{"formula": "Cu2SiSe3", "sg": "Imm2", "xc": "r2SCAN meta-GGA", "average volume per atom [Å³/atom]": 20.7}